{"formula": "MnIr2", "sg": "Cmcm, orthorhombic", "xc": "r²SCAN", "average surface energy γ_avg of the Wulff particle [J m-2]": 2.44, "flatness of the equilibrium crystal habit": 1.04, "elongation of the Wulff shape": 1.02, "equilibrium morphology sphericity": 0.93, "formation energy E_f of 5 nm NPs [eV atom⁻¹]": -0.041}
{"formula": "Nb21S8", "sg": "I4/m, tetragonal", "case": "(100)-oriented surface", "xc": "r2SCAN+rVV10", "electron work function [eV]": 3.90}
{"formula": "LiAlSe2", "sg": "I-42d", "xc": "the study of doping limits (r2SCAN+rVV10, against HSE06's band edges)", "p-type doping limit above the VBM [eV]": 0.49, "n-type pinning energy below the CBM [eV]": 0.65}
{"formula": "Ag8Hg4Ge3NbTe8S8", "sg": "C2, monoclinic", "xc": "r2SCAN+rVV10", "largest site-resolved magnetic moment [μB]": 0.41, "spontaneous magnetization [T]": 0.00, "energy of the lowest non-ferromagnetic order relative to the ferromagnetic state [meV per magnetic atom]": -41}
{"formula": "Cu2BeGeTe4", "sg": "I-42m, tetragonal", "xc": "HSE", "calculated minimum direct energy gap [eV]": 0.42, "calculated electronic band gap Eg with SOC included [eV]": 0.00, "mass density [g/cm^3]": 5.80, "energy relative to competing phases [meV/atom]": 28}
{"formula": "CaSiP2", "sg": "P41212, tetragonal", "xc": "HSE", "calculated minimum direct energy gap [eV]": 1.72}
{"formula": "TiS3", "sg": "P21/m, monoclinic", "xc": "G₀W₀@r2SCAN", "calculated G₀W₀ quasiparticle band gap [eV]": 1.11, "measured": "band gap 1.3 eV"}
{"formula": "Ruddlesden-Popper Sr2FeO4", "xc": "r²SCAN", "elongation of the Wulff shape": 1, "flatness of the equilibrium crystal habit": 1.26, "relative area of the most exposed facet family in the Wulff construction [%]": 55, "average surface energy γ_avg of the Wulff particle [J m-2]": 0.772, "formation energy E_f of 5 nm NPs [eV atom⁻¹]": -2.436, "equilibrium morphology sphericity": 0.82}
{"formula": "Li4RhIn", "sg": "P21/m, monoclinic", "xc": "r²SCAN", "atomic volume [Å3/atom]": 15.4}
{"formula": "perovskite LaTiO3", "sg": "Pnma, orthorhombic", "case": "(101)-oriented surface", "xc": "r2SCAN+rVV10", "electron work function [eV]": 2.77}
{"formula": "Pd6Al", "sg": "R-3m, rhombohedral", "xc": "RPBE", "RPBE adsorption energy of H [eV]": -0.25}
{"formula": "rock-salt RbBr", "sg": "Fm-3m, cubic", "xc": "r²SCAN", "magnetization M [μB/atom]": 0.00}
{"formula": "InCr(BO3)2", "sg": "R-3, rhombohedral", "case": "(10-14)-oriented surface", "xc": "r2SCAN+U+rVV10", "electron affinity (semilocal DFT) [eV]": 3.53, "ionization energy (IE) calculated with a semilocal XC functional [eV]": 7.07}
{"formula": "LaTaO4", "sg": "Cmc21", "xc": "r²SCAN", "bulk modulus [GPa]": 140}
{"formula": "NbO(AsO4)", "sg": "P4/n", "case": "(001) surface", "xc": "r2SCAN+rVV10", "electron affinity (semilocal DFT) [eV]": 6.01, "ionization energy (IE) calculated with a semilocal XC functional [eV]": 9.57}
{"formula": "Ca48Ge7MoO64", "sg": "Fm-3m, cubic", "xc": "r²SCAN", "formation energy [eV atom⁻¹]": -2.96}